r2SCAN run on RhPt [I41/amd] finished: field gradient Vzz (Rh) = 0.77 ×10²¹ V/m², field gradient's asymmetry (Rh) = 0.00
r2SCAN run on KEu2TaO6 [C2/m, monoclinic] finished: field gradient Vzz (K) = 2.56 ×10²¹ V/m², field gradient's asymmetry (K) = 0.55, quadrupole coupling size (K) = 3.74 MHz, highest NQR line (K) = 1.96 MHz, field gradient Vzz (Ta) = 21.9 ×10²¹ V/m², field gradient's asymmetry (Ta) = 0.03